First-principles data

HfTiS4 (space group C2/m) by rev-vdW-DF2 (remark: doubtful: the gap is so narrow that the bands may be inverted) -> conduction-band effective mass 0.45 m_e
Zn$_2$LuSbO$_6$ (space group C2/m, monoclinic) by mBJ -> conduction-band effective mass 0.37 m_e
Y$_2$H$_2$BrI$_3$ (space group P$\bar{6}$m2, hexagonal), P3m1 order with 15% unlike pairs by GLLB-SC -> conduction-band effective mass 0.98 m_e
chalcopyrite CuAlSe$_2$, +3% biaxial strain in the (100) plane by GLLB-SC -> conduction-band effective mass 0.15 m_e
C$_7$H$_3$ClN$_2$O$_2$ (space group P$\bar{1}$, triclinic), at 1.5 GPa by r²SCAN+D3(BJ) (remark: doubtful) -> conduction-band effective mass 7.51 m_e
Zn$_3$SeTe$_2$ (space group C222, orthorhombic), +1.5% biaxial strain in the (001) plane, other dimensions held by GLLB-SC -> conduction-band effective mass 0.05 m_e
C6H14N2Te10 (space group P-1), -2.4% uniaxial strain along [100] by rVV10 -> conduction-band effective mass 0.55 m_e
Ga$_4$Al$_3$InAs$_6$Bi$_2$ (space group Cm, monoclinic) by TASK -> conduction-band effective mass 0.08 m_e
C$_2$H$_7$N$_3$O$_2$ (space group P$\bar{1}$, triclinic) by DFT (LDA) -> conduction-band effective mass 3.08 m_e
GeSb2Te4, sheet, -2% uniaxial strain along a shortest lattice vector by DFT-PBEsol -> conduction-band effective mass 0.15 m_e
CO$_2$ (space group P6$_2$22, hexagonal) by DFT-PBEsol -> conduction-band effective mass 1.18 m_e
Ba$_2$CdO$_3$ (space group Pnma, orthorhombic) by DFT (LDA) -> conduction-band effective mass 0.34 m_e
CsKNa$_2$Zn$_4$P$_4$ (space group I4mm, tetragonal) by WC -> conduction-band effective mass 0.11 m_e
wolframite InTaO$_4$, +2% biaxial strain in the (010) plane by DFT-PBEsol -> conduction-band effective mass 1.02 m_e
Rb$_2$HgSnSe$_4$ (space group I$\bar{4}$2m, tetragonal) by HLE16 -> conduction-band effective mass 0.72 m_e
N3Cl (space group Cmc21), at 4 GPa by HSE06+D3 -> conduction-band effective mass 1.10 m_e